Calculated properties

At the HSE06 level, Au1 I3 Ra2 (space group P2<sub>1</sub>/m) shows a computed band gap of 1.9 eV. At the HSE06 level, Mg1 Si1 Sr1 (space group Pnma) shows a computed band gap of 0.4 eV. According to HSE06, Br2 I2 Th1 (space group C2/m) has a computed band gap of 3.7 eV. According to r²SCAN, Rh4 Sb3 Te5 (space group R3) has a computed band gap of 0.0 eV. At the HSE06 level, Ba3 O8 P2 (space group R-3m) shows a computed band gap of 7.0 eV. According to HSE06, Ba3SrC6 (space group P1) has a computed band gap of 1.0 eV. At the HSE06+D3 level, B2 S1 Se1 (space group R3m) shows a computed band gap of 2.6 eV. According to HSE06, Al1 Cs1 Te2 (space group C2/c) has a computed band gap of 2.8 eV. According to HSE06, Ga1 Ge1 Se1 Si4 (space group P-3m1) has a computed band gap of 1.3 eV. According to r²SCAN, Mg6 Sc1 Y1 (space group Fm-3m) has a computed band gap of 0.0 eV. At the G0W0 with spin-orbit coupling level, Ag1 La1 O1 Te1 (space group P4/nmm) shows a computed band gap of 2.5 eV. According to HSE06, Ba1 O8 Ru1 S2 (space group C2/m) has a computed band gap of 3.5 eV. At the r²SCAN+rVV10 level, Ag2 As2 Ba4 S1 Se1 (space group P-3m1) shows a computed band gap of 0.7 eV. According to r²SCAN+U, As2 O7 W1 (space group C2) has a computed band gap of 2.9 eV. According to HSE06, Al2 Ca1 O4 (space group R-3m) has a computed band gap of 4.1 eV. At the DD-RSH-CAM with spin-orbit coupling level, Al1 Li4 N6 Si1 Sr2 Y1 (space group Cm) shows a computed band gap of 4.2 eV.